[DFT (r2SCAN)] Sr3Ca7Ag4 in C2/m, monoclinic: heat of formation = -0.15 eV per atom
[r²SCAN+U] Ac2MnFeO6 in Cmmm, orthorhombic: heat of formation = -2.90 eV per atom
[DFT (r2SCAN)] Sr2Mg4AgAu3 in P-4m2: heat of formation = -0.52 eV per atom
[r²SCAN+rVV10] TlInP2S7 in C2: heat of formation = -0.46 eV per atom